DFT results

We ran r2SCAN on Cu2Ag2Au7 (#44) and found that its unscreened free-electron (Drude) plasma energy is 6.77 eV, its lowest bare plasma energy over all polarisations is 6.60 eV, its plasmonic quality factor −ε_1/ε_2 at 633 nm is 1.5, its solar energy absorption of an opaque layer is 22 %, its visible transmittance T_vis at a film thickness of 10 nm is 42 % and its hyperbolic bandwidth is 0.00 eV. We ran r2SCAN on W2Ni5Pt5 (C2/m) and found that its unscreened free-electron (Drude) plasma energy is 2.76 eV, its lowest bare plasma energy over all polarisations is 2.41 eV, its plasmonic quality factor −ε_1/ε_2 at 633 nm is 0.02, its solar energy absorption of an opaque layer is 33 %, its visible transmittance T_vis at a film thickness of 10 nm is 10 % and its hyperbolic bandwidth is 0.00 eV. We ran r2SCAN on Sc3Pd2AuIn3 (#189) and found that its unscreened free-electron (Drude) plasma energy is 3.22 eV, its lowest bare plasma energy over all polarisations is 1.99 eV, its ħω of the lowest plasmon is 11.53 eV, its plasmonic quality factor −ε_1/ε_2 at 633 nm is 0.27, its solar energy absorption of an opaque layer is 43 % and its visible transmittance T_vis at a film thickness of 10 nm is 25 %. We ran r2SCAN on Mg3Ir4Ga4 (Immm) and found that its unscreened free-electron (Drude) plasma energy is 4.12 eV, its lowest bare plasma energy over all polarisations is 3.71 eV, its ħω of the lowest plasmon is 18.01 eV, its solar energy absorption of an opaque layer is 41 %, its visible transmittance T_vis at a film thickness of 10 nm is 23 % and its hyperbolic bandwidth is 0.00 eV. When V5CrFe2 (I4/mmm) is calculated with r2SCAN, the unscreened free-electron (Drude) plasma energy is 4.66 eV, the lowest bare plasma energy over all polarisations is 4.53 eV, the ħω of the lowest plasmon is 10.83 eV, the solar energy absorption of an opaque layer is 40 %, the visible transmittance T_vis at a film thickness of 10 nm is 14 % and the hyperbolic bandwidth is 0.00 eV. We ran r2SCAN on Pd3PtB (#71) and found that its unscreened free-electron (Drude) plasma energy is 5.08 eV, its lowest bare plasma energy over all polarisations is 4.82 eV, its ħω of the lowest plasmon is 23.35 eV, its plasmonic quality factor −ε_1/ε_2 at 633 nm is 0.52, its solar energy absorption of an opaque layer is 35 % and its visible transmittance T_vis at a film thickness of 10 nm is 29 %. When MgMoNi6 (P4/mmm) is calculated with r2SCAN, the unscreened free-electron (Drude) plasma energy is 2.07 eV, the lowest bare plasma energy over all polarisations is 1.94 eV, the ħω of the lowest plasmon is 10.76 eV, the plasmonic quality factor −ε_1/ε_2 at 633 nm is 0.19, the solar energy absorption of an opaque layer is 33 % and the visible transmittance T_vis at a film thickness of 10 nm is 11 %. When Hf2CSb (#166) is calculated with r2SCAN, the unscreened free-electron (Drude) plasma energy is 5.01 eV, the lowest bare plasma energy over all polarisations is 2.90 eV, the ħω of the lowest plasmon is 18.80 eV, the solar energy absorption of an opaque layer is 42 %, the visible transmittance T_vis at a film thickness of 10 nm is 32 % and the hyperbolic bandwidth is 0.00 eV.